Computed values

PtIrNi2Al4 (No. 25); TPSS (remark: doubtful: it includes the strain energy of another functional's geometry); formation energy from the elements: -0.8 eV atom⁻¹
Pb2SnI6 (No. 166); r2SCAN+rVV10 (remark: doubtful); direction-averaged hole mass m_h (harmonic mean): 3.473 mₑ
TaMnCoAl (No. 216); GAM (remark: without LO-TO splitting); highest Γ-point phonon frequency: 350 1/cm
Zr2CoPtSi2 (No. 12); vdW-DF3-opt1; density of electronic states g(E) within roughly 0.2 eV on either side of the Fermi level: 0.499 states/eV per atom
arsenopyrite-type FeAsSe; DFT-PBEsol; direction-averaged hole mass m_h (harmonic mean): 1.697 mₑ
PbCoS2 (No. 129), ferromagnetic configuration; GAM (remark: doubtful: it includes the strain energy of another functional's geometry); formation energy from the elements: 0.1 eV atom⁻¹
LuYAsSb (No. 160); DFT-HSE06; cell volume per atom: 26 Å³ per atom
C16H4Cl4As4 (No. 2); r2SCAN+D3(BJ); density ρ: 2.474 g/cc; nearest-neighbor distance averaged over all atoms: 1.418 angstrom; cell parameter a: 5.235 angstrom; cell length b: 8.439 angstrom; c-axis length: 9.753 angstrom; mean bond length between the As site and its 2 nearest neighbours: 1.899 angstrom